crystal & space group & system & theory & remark & result \\
\hline
BiSb3Se6 & C2/c & - & GGA-PBEsol & - & density of states within about 0.4 eV of the Fermi level 0.430 states/eV per atom \\
Sc8AsP3Te4 & R-3m, No. 166 & on the lattice of Sc8AsP3Se4 & MS0 & - & density of states within about 0.4 eV of the Fermi level 0.355 states/eV per atom \\
Zr2PtSiGe & I4/m, No. 87 & on the lattice of Ti2PtSiGe & r²SCAN & - & density of states within about 0.4 eV of the Fermi level 0.379 states/eV per atom \\
Cd4MnPd5 & P4/mmm, No. 123 & spins alternating (100) planes & HSE06 & - & density of states within about 0.4 eV of the Fermi level 0.261 states/eV per atom; largest spin moment on one atom 4.514 μB \\
InGa2Se4 & Pm, No. 6 & - & r2SCAN+D3(BJ) & - & density of states within about 0.4 eV of the Fermi level 0.164 states/eV per atom \\
Cr3Rh13 & Amm2 & - & GGA-PBEsol & - & density of states within about 0.4 eV of the Fermi level 1.172 states/eV per atom; spin polarisation near the Fermi level 9.00 % \\
Sr4CuAuAs2 & I4mm, No. 107 & - & r²SCAN & doubtful & density of states within about 0.4 eV of the Fermi level 0.251 states/eV per atom \\
Mg3Y3Hg3TlIn2 & Imm2, No. 44 & +0.75% shear strain between [010] and [001] & N12 & - & density of states within about 0.4 eV of the Fermi level 0.336 states/eV per atom \\
Ir3PtCu2Al10 & Amm2 & - & r²SCAN & - & density of states within about 0.4 eV of the Fermi level 0.266 states/eV per atom \\
Zn4Ag4Bi3Sb & I4mm, No. 107 & - & LDA & - & density of states within about 0.4 eV of the Fermi level 0.340 states/eV per atom \\
Mn4HgO5 & I4/m, No. 87 & spins ferromagnetic & rSCAN & - & density of states within about 0.4 eV of the Fermi level 0.252 states/eV per atom; spin polarisation near the Fermi level 78.98 %; largest spin moment on one atom 4.439 μB \\
NiTi & P31m, No. 157 & -2% uniaxial strain along [0001] & GGA-PBEsol & - & density of states within about 0.4 eV of the Fermi level 1.193 states/eV per atom; largest spin moment on one atom 0.000 μB; energy relative to the unstrained cell 1.619 meV/atom; uniaxial stress, positive in tension -1.818 GPa \\